Computed values

Q: What does HSE06+SOC give for holes in ZnAlON [Pca21]?
A: The Seebeck coefficient at 600 K (doping 1e+18 per cm³) is 682 μV/K, the Seebeck coefficient at 600 K (doping 1e+19 per cm³) is 484 μV/K, the Seebeck coefficient at 600 K (doping 1e+20 per cm³) is 291 μV/K and the Seebeck coefficient at 600 K (doping 1e+21 per cm³) is 128 μV/K.

Q: What does r²SCAN+SOC give for p-type transport in akimotoite (MgSiO3)?
A: The Seebeck coefficient at 600 K (doping 1e+18 per cm³) is 874 μV/K, the Seebeck coefficient at 600 K (doping 1e+19 per cm³) is 676 μV/K, the Seebeck coefficient at 600 K (doping 1e+20 per cm³) is 477 μV/K and the Seebeck coefficient at 600 K (doping 1e+21 per cm³) is 280 μV/K.

Q: What does r²SCAN+SOC give for holes in CdZnTe2 [P3m1]?
A: The Seebeck coefficient at 600 K (doping 1e+18 per cm³) is 510 μV/K, the Seebeck coefficient at 600 K (doping 1e+19 per cm³) is 319 μV/K, the Seebeck coefficient at 600 K (doping 1e+20 per cm³) is 165 μV/K and the Seebeck coefficient at 600 K (doping 1e+21 per cm³) is 57 μV/K.

Task: estimate the r²SCAN+SOC result for holes in MgGeF6 [R-3] (remark: The holes are so heavy that they may hop rather than move in bands, which the calculation assumes).
Answer: Seebeck coefficient at 600 K (doping 1e+18 per cm³) 919 μV/K, Seebeck coefficient at 600 K (doping 1e+19 per cm³) 721 μV/K, Seebeck coefficient at 600 K (doping 1e+20 per cm³) 522 μV/K and Seebeck coefficient at 600 K (doping 1e+21 per cm³) 324 μV/K